HSE06 on r2SCAN geometries gives an O atom (bonded to 1 In and 3 Zn; 2.94 Å from the defect) at an O vacancy (charge +2; the missing O was bonded to 1 In and 2 Zn; nearest metals Zn at 2.2 Å, In at 2.2 Å, Zn at 2.2 Å, Zn at 2.5 Å and Zn at 2.8 Å) in a-In-Zn-O (cation ratio In:Zn = 1:3) (remark: such values missed their lab check; a learned potential made the glass) a NQCC C_Q for ¹⁷O of -3.20 MHz.
LAK on r2SCAN geometries gives an O atom (bonded to 2 In and 2 Zn; 3.71 Å from the defect) at an O vacancy holding one H (charge -1; as H on metal; the missing O was bonded to 1 Ga and 3 Zn; nearest metals Zn at 1.7 Å, Ga at 2.1 Å, Zn at 2.5 Å, Zn at 2.8 Å and In at 2.8 Å) in amorphous In-Ga-Zn-O (In:Ga:Zn = 2:1:2) (remark: such values missed their lab check; a learned potential made the glass; it may ionize in a larger cell; metals trap two of the electrons, and in HSE06 such forms are almost never as stable as charge +1) a NQCC C_Q for ¹⁷O of 1.20 MHz.
r2SCAN predicts that an O atom (bonded to 1 In and 3 Zn at 1.89 to 2.12 Å) in amorphous In-Ga-Zn-O (In:Ga:Zn = 5:1:6) (sample 7, generated by quenching, no defect introduced) (remark: such values missed their lab check; a learned potential made the glass) has a NQCC C_Q for ¹⁷O of 3.18 MHz and an asymmetry parameter of the nuclear quadrupole interaction of 0.84.
LAK on r2SCAN geometries predicts that an O atom (bonded to 4 In; 3.66 Å from the defect) at two interstitial H from a split H2 (charge 0; as one H on metal and a hydroxyl; the metals nearest to either H are In at 1.7 Å, In at 2.7 Å, In at 2.8 Å, In at 2.9 Å and In at 3.2 Å) in In<sub>2</sub>O<sub>3</sub> in the amorphous phase (remark: such values missed their lab check; a learned potential made the glass; includes a lasting rearrangement of the glass) has a NQCC C_Q for ¹⁷O of 1.92 MHz.
HSE06 on r2SCAN geometries gives an O atom (bonded to 2 In and 1 Ga; 3.30 Å from the defect) at an O vacancy holding one H (charge -1; as H on metal; the missing O was bonded to 3 In and 1 Ga; nearest metals Ga at 2.0 Å, In at 2.3 Å, In at 2.3 Å, In at 2.4 Å and Ga at 2.8 Å) in amorphous In-Ga-Zn-O (In:Ga:Zn = 2:3:1) (remark: such values missed their lab check; a learned potential made the glass; it may ionize in a larger cell; metals trap two of the electrons, and in HSE06 such forms are almost never as stable as charge +1; includes a lasting rearrangement of the glass) a NQCC C_Q for ¹⁷O of 5.49 MHz.
LAK on r2SCAN geometries predicts that an O atom (bonded to 1 Ga and 2 Zn; 3.97 Å from the defect) at interstitial H (charge +1; as a hydroxyl; nearest metals Zn at 2.4 Å, Zn at 2.5 Å, Zn at 2.5 Å, Ga at 3.0 Å and Zn at 3.0 Å) in a-Ga-Zn-O (cation ratio Ga:Zn = 1:1) (remark: such values missed their lab check; a learned potential made the glass) has a NQCC C_Q for ¹⁷O of 4.31 MHz.
r2SCAN predicts that an O atom (bonded to 1 In and 2 Ga at 1.83 to 2.16 Å) in a-In-Ga-O (cation ratio In:Ga = 1:2) (sample 7, generated by quenching, no defect introduced) (remark: such values missed their lab check; a learned potential made the glass) has a NQCC C_Q for ¹⁷O of 4.17 MHz and an asymmetry parameter of the nuclear quadrupole interaction of 0.25.
r2SCAN gives an O atom (bonded to 2 Ga and 1 Zn; 3.70 Å from the defect) at two interstitial H from a split H2 (charge 0; as one H on metal and a hydroxyl; the metals nearest to either H are Zn at 1.6 Å, Ga at 2.4 Å, Zn at 2.5 Å, Ga at 2.6 Å and Zn at 2.7 Å) in low-density non-crystalline InGaZnO<sub>4</sub> (mass density 5.53 g/cm³) (remark: such values missed their lab check; a learned potential made the glass) a NQCC C_Q for ¹⁷O of -4.25 MHz and an asymmetry parameter of the nuclear quadrupole interaction of 0.84.
r2SCAN gives an O atom (bonded to 2 Ga and 1 Zn; 3.74 Å from the defect) at interstitial H (charge -1; as a hydroxyl; nearest metals Ga at 2.4 Å, Ga at 2.4 Å, Ga at 2.6 Å, Ga at 2.9 Å and Ga at 3.0 Å) in a-Ga-Zn-O (cation ratio Ga:Zn = 2:1) (remark: such values missed their lab check; a learned potential made the glass; metals trap two of the electrons; includes a lasting rearrangement of the glass) a NQCC C_Q for ¹⁷O of 5.69 MHz and an asymmetry parameter of the nuclear quadrupole interaction of 0.70.
HSE06 on r2SCAN geometries predicts that an O atom (bonded to 4 In; 3.62 Å from the defect) at an O vacancy holding one H (charge -1; as H on metal; the missing O was bonded to 4 In; nearest metals In at 1.7 Å, In at 2.3 Å, In at 2.4 Å, In at 2.7 Å and In at 3.2 Å) in a-In-Ga-O (cation ratio In:Ga = 3:1) (remark: such values missed their lab check; a learned potential made the glass; it may ionize in a larger cell; metals trap two of the electrons, and in HSE06 such forms are almost never as stable as charge +1) has a NQCC C_Q for ¹⁷O of 2.81 MHz.
r2SCAN gives an O atom (bonded to 1 In, 1 Ga and 1 Zn; 3.76 Å from the defect) at interstitial H (charge +1; as a hydroxyl; nearest metals Ga at 2.3 Å, In at 2.8 Å, Ga at 3.0 Å, Zn at 3.1 Å and Ga at 3.2 Å) in amorphous In-Ga-Zn-O (In:Ga:Zn = 1:4:1) (remark: such values missed their lab check; a learned potential made the glass; includes a lasting rearrangement of the glass) a NQCC C_Q for ¹⁷O of 5.26 MHz and an asymmetry parameter of the nuclear quadrupole interaction of 0.62.
r2SCAN gives an O atom (bonded to 1 In and 2 Ga at 1.84 to 2.19 Å) in a-In-Ga-O (cation ratio In:Ga = 1:1) (sample 8, generated by quenching, no defect introduced) (remark: such values missed their lab check; a learned potential made the glass) a NQCC C_Q for ¹⁷O of 3.46 MHz and an asymmetry parameter of the nuclear quadrupole interaction of 0.41.
r2SCAN predicts that an O atom (bonded to 2 In and 1 Ga at 1.84 to 2.32 Å) in a-In-Ga-O (cation ratio In:Ga = 2:1) (sample 5, generated by quenching, no defect introduced) (remark: such values missed their lab check; a learned potential made the glass) has a NQCC C_Q for ¹⁷O of 3.66 MHz and an asymmetry parameter of the nuclear quadrupole interaction of 0.89.
LAK on r2SCAN geometries gives an O atom (bonded to 2 In and 1 Ga; 3.58 Å from the defect) at an O vacancy (charge +2; the missing O was bonded to 3 In and 1 Zn; nearest metals Zn at 2.1 Å, In at 2.3 Å, In at 2.4 Å, In at 2.6 Å and Ga at 3.8 Å) in amorphous In-Ga-Zn-O (In:Ga:Zn = 3:1:1) (remark: such values missed their lab check; a learned potential made the glass) a NQCC C_Q for ¹⁷O of 4.70 MHz.
r2SCAN predicts that an O atom (bonded to 3 In and 1 Zn at 1.97 to 2.29 Å) in a-In-Zn-O (cation ratio In:Zn = 5:1) (sample 5, generated by quenching, no defect introduced) (remark: such values missed their lab check; a learned potential made the glass) has a NQCC C_Q for ¹⁷O of 0.90 MHz and an asymmetry parameter of the nuclear quadrupole interaction of 0.81.
r2SCAN predicts that an O atom (bonded to 1 Ga and 3 Zn; to 1 Ga and 2 Zn without the defect; 3.55 Å from the defect) at an O vacancy (charge +2; the missing O was bonded to 1 Ga and 2 Zn; nearest metals Zn at 1.9 Å, Ga at 2.2 Å, Zn at 2.6 Å, Ga at 3.2 Å and Ga at 3.9 Å) in a-Ga-Zn-O (cation ratio Ga:Zn = 1:2) (remark: such values missed their lab check; a learned potential made the glass; includes a lasting rearrangement of the glass) has a NQCC C_Q for ¹⁷O of 3.13 MHz and an asymmetry parameter of the nuclear quadrupole interaction of 0.78.